Formula; Symmetry; Method; Remark; Alloy formation enthalpy from the I4̄ parent compounds Li₂InAlSe₄ and Li₂InAlS₄ [meV/atom]
Li2InAlSe3S; P1; vdW-DF2; -; 2.651
ordered LiIn₀.₅Al₀.₅SeS; No. 5; DFT-HSE06; doubtful: it includes the strain energy of another functional's geometry; 4.843